Simulation summary

Compound & Space group & Case & Method & Shear modulus [GPa] & Young's modulus [GPa] \\
\hline
BeMnO3 & R-3c & - & r²SCAN+U & 150 & 372 \\
orthorhombic lanthanum lutetium oxide & - & ISPIN = 1 & r2SCAN & 75 & 193 \\
LaThS$_2$ & #166 & - & r2SCAN & 41 & 108 \\
Co$_2$SiSe$_3$ & #4 & - & r²SCAN+rVV10 & 99 & 238 \\
Rb$_3$AsSe$_4$ & #62 & - & r²SCAN+rVV10 & 9 & 23 \\
Ta$_3$Ni$_3$BeB$_2$ & #189 & - & r2SCAN & 143 & 362 \\
W5FeB4 & P4/m & - & PBE & 180 & 456 \\
OsSi2 & C2/m & - & r2SCAN & 148 & 363 \\
half-Heusler HfPdSn & #216 & - & r2SCAN & 65 & 167 \\
ZrTi$_2$W$_2$ & #139 & - & PBE & 61 & 161 \\
MnCr$_2$O$_6$ & #136 & - & PBE & 112 & 289 \\
FeVO3 & Pna21 & - & r²SCAN+U & 92 & 240 \\
Ag$_2$HgSiTe$_4$ & #121 & - & r²SCAN+rVV10 & 14 & 38 \\
LiCr2B3 & P63/mmc & - & r2SCAN & 181 & 428 \\
NaCdF3 & R3c & - & r2SCAN & 21.4 & 57 \\
orthorhombic yttrium trifluoride & #62 & - & r2SCAN & 55 & 145 \\